Computed values

Fm-3m SnTe(111) on P63/mmc BN(0001) / r2SCAN+rVV10 / work of separation 0.20 J/m² / shortest distance across 3.46 Å / interface dipole 0.28 eV
AlAs(001)/TiAl interface / r2SCAN with HSE06 band edges (remark: this method failed a lab check: a barrier's change between two contacts on one III–V crystal; this method failed a lab check: a barrier's change between two nitrides or other such compounds on Si or Ge) / electron barrier 0.57 eV / hole barrier 1.42 eV